crystal & symmetry & system & functional & remark & result \\
\hline
SnS2 & Pnma & - & r²SCAN+rVV10 & - & mean atomic volume 22.7 Å³/atom \\
Zr$_7$RhInAl & P4/mmm & - & r2SCAN & - & mean atomic volume 20.8 Å³/atom \\
Al2(CN2)3 & C2/m & (110) surface & r2SCAN & - & surface energy 0.46 J m⁻² \\
Sn$_2$O$_3$ & R-3 & (0001) surface plane & r²SCAN+rVV10 & - & surface energy 0.13 J m⁻² \\
Na$_8$CdSb$_2$O$_{10}$ & P-1 & - & r2SCAN & - & heat of formation -1.71 eV per atom \\
Sn$_5$As$_6$ & R-3m & - & r2SCAN & - & heat of formation -0.02 eV per atom \\
Li$_2$LaSiN$_3$ & C2/m & (20-1) surface plane & r2SCAN & - & surface energy 0.83 J m⁻² \\
BaLaSbO & P4/nmm & (211) surface plane & r²SCAN+rVV10 & - & surface energy 0.75 J m⁻² \\
SrCa3Mn8O16 & P1 & - & r²SCAN+U & - & net magnetic moment μ 0.00 μB/atom \\
LuBi3O6 & R-3 & - & r2SCAN & - & clamped-ion permittivity ε$_∞$ computed with the r2SCAN functional 5.21 \\
Rb$_2$CoTe$_3$O$_{12}$ & P4$_3$32 & - & r²SCAN+U & the magnetic order is undecided & largest site-resolved magnetic moment 1.03 Bohr magnetons; magnetic polarization J 0.05 T; min(E$_{non}$-FM) − E$_{FM}$ 0.0 meV per magnetic atom \\
monticellite (CaMgSiO4) & Pnma & - & r²SCAN's bands and phonons, by Fröhlich's formula & - & Fröhlich coupling constant α of the more strongly coupled carrier (r2SCAN phonons) 7.3 \\